BiRu3Ti2Sb [#160], superlattice, 2/2 stacking by r²SCAN → average volume per atom 17.3 Å³/atom
NaCl-type GaTe by DFT-LDA → density of states N(E) averaged over approximately EF ± 0.4 eV 0.419 states/eV per atom
Au2Cr3V3 [#148], superlattice, 2/2 stacking by GGA-PBEsol → mass density 11.01 g/cm³, average nearest-neighbour interatomic distance 2.396 angstrom, cell parameter a 6.671 angstrom, lattice parameter c 16.50 angstrom, mean bond length at the V site for 14-fold coordination 2.765 angstrom, mean bond length at the Cr site for 14-fold coordination 2.738 angstrom
HfZrTi2Ge8 [Pmm2], 1 + 1 superlattice by GGA-PBEsol → average volume per atom 16.6 Å³/atom